- the aqueous half-reaction [WOF(OH)3]⁻ + H2O + e⁻ ⇌ [WF(OH)5]²⁻: PBE0-D3(BJ)/SMD//B3LYP-D4 with 12 explicit outer waters (remark: the method's mean absolute error on like measurements is 0.19 V) standard potential E° vs. SHE -1.43 V
- gas-phase ion-pair formation e⁻ + In(NH2)(NHtBu)2 → In(NHtBu)2⁺ + NH2⁻ + e⁻: PBE0-D3(BJ)//ωB97X-D3(BJ) (remark: not checked against measurements) thermodynamic threshold (T = 0 K) 8.27 eV
- TS1 of aqueous Al-As oxidation by H₂O₂ in the AlAs cluster model AlCl₂(H₂O)-AsH₂, 3 further explicit waters, etchant at 1 mol/L, multistep oxidation; at this point: H transfer: B3LYP-D4/C-PCM Al–As distance to the leaving group 2.459 Å, absolute value of the imaginary frequency 1094 cm-1
- α-alumina (No. 167), Ga replacing Al complexed with Zr replacing Al (Ga_Al–Zr_Al), charge 0, spin 1/2, about C1 symmetry, nucleus: Zr with 6 O at 2.00 to 2.19 Å, part of the defect and with the most spin: hybrid DFT (HSE06) (remark: not checked against measurements; this charge is never the stable one) quadrupolar coupling constant of ⁹¹Zr -48.3 MHz, electric field gradient asymmetry parameter 0.23
- IrAl (No. 221), I bound to the Ir vacancy, I with 8 Al and 6 Ir neighbors: RPBE on rescaled r2SCAN geometries (remark: not checked against measurements; the real crystal is probably full of vacancies, unlike this ideal one; the small cell strains the interstitial, raising its energy) interstitial I–vacancy binding energy without zero-point correction (positive = attractive) 5.76 eV, I–vacancy binding energy (relative to interstitial I, positive for attraction, with r2SCAN ZPE correction) 5.77 eV
- amorphous ternary oxide containing indium and zinc in a mole ratio of 1 to 5, Zn atom (bonded to 4 O; to 5 O without the defect; 3.43 Å from the defect) at an O vacancy holding one H (charge +1; as H on metal; the missing O was bonded to 2 In and 1 Zn; nearest metals Zn at 2.0 Å, In at 2.1 Å, In at 2.5 Å, Zn at 2.8 Å and Zn at 3.2 Å): HSE06 on r2SCAN geometries (remark: such values missed their lab check; a learned potential made the glass; the sign means little, as η is near 1) electric quadrupole interaction constant C_Q(⁶⁷Zn) -16.6 MHz
- F diffusion toward the surface at the Si-terminated (021) face of C49-phase TiSi₂, axes a < c < b, the most weakly bound atom of an adsorbed layer of 9.8 F atoms/nm² (8 per cell), with the others left on the surface, from its most stable site 2.37 to 4.73 Å deep to that up to 2.37 Å deep: RPBE on rescaled rev-vdW-DF2 geometries (remark: not checked against measurements; the real surface would probably be partly covered by its own adatoms; a lower minimum on the inner side makes the barrier from there higher; the saddle leads to a state with a displaced host atom; not the effective barrier, as the route passes a lower minimum that would trap the atom) saddle-point energy relative to the initial site, ZPE not included -0.01 eV
- Ru (ruthenium) (No. 194), manganese impurity atom on the (0001) facet, terrace adsorption of atomic Mn at the hcp hollow, line density 1/(8.1 Å) parallel to the close-packed B ledge (triangular riser), unreconstructed (01-19) vicinal face, terraces of mean width 10.5 Å bounded alternately by A and B ledges: DFT (PBEsol) (remark: converged only to about 0.04 eV) ΔΦ relative to the clean surface -0.25 eV